Formula  Symmetry  System  Method  Remark  Result
Mo2VHf2  No. 166  uniaxial strain ε = +1.2% along [11-20]  r2SCAN  without LO-TO splitting  ω_max(Γ) 218 cm^-1
Sn3Si4C3  No. 160  -  PBEsol  -  volume per atom 17.5 Å³/atom
Ru2VSi  No. 225  at p = 5 GPa  r²SCAN-L  not the ground state  total magnetic moment per atom 0.25 μ_B/atom
MoCu2Br6  No. 148  -  rVV10  -  single-crystal elastic constant C13 10.32 GPa; single-crystal elastic constant C33 33.29 GPa; single-crystal elastic constant C44 5.47 GPa; highest spin magnetic moment among all atomic sites 1.793 Bohr magnetons; polycrystalline Poisson's ratio ν (Hill average) 0.344